## Cs3SbSe4 (space group R3c, No. 161)
DD-r²SCANH with spin-orbit coupling results
bandgap difference (lowest direct − fundamental, DD-r2SCANH): 0.00 eV

## AlNaSeS (space group C2/c, No. 15)
DD-r²SCANH with spin-orbit coupling results
bandgap difference (lowest direct − fundamental, DD-r2SCANH): 0.05 eV

## lead fluoroberyllate (space group I41/a, No. 88)
DD-r²SCANH with spin-orbit coupling results
bandgap difference (lowest direct − fundamental, DD-r2SCANH): 0.08 eV

## TlTeO2F (space group Cm)
DD-r²SCANH with spin-orbit coupling results
bandgap difference (lowest direct − fundamental, DD-r2SCANH): 0.63 eV

## AuK2Sb (space group Cmcm, No. 63)
DD-r²SCANH with spin-orbit coupling results
bandgap difference (lowest direct − fundamental, DD-r2SCANH): 0.11 eV

## TiZr3O8 (space group Fmm2, No. 42)
DD-r²SCANH with spin-orbit coupling results
bandgap difference (lowest direct − fundamental, DD-r2SCANH): 0.09 eV

## Cd2BaP2 (space group P-3m1, No. 164)
DD-r²SCANH with spin-orbit coupling results
bandgap difference (lowest direct − fundamental, DD-r2SCANH): 0.08 eV

## BiCaO2Br (space group P21/m, No. 11)
DD-r²SCANH with spin-orbit coupling results
bandgap difference (lowest direct − fundamental, DD-r2SCANH): 0.08 eV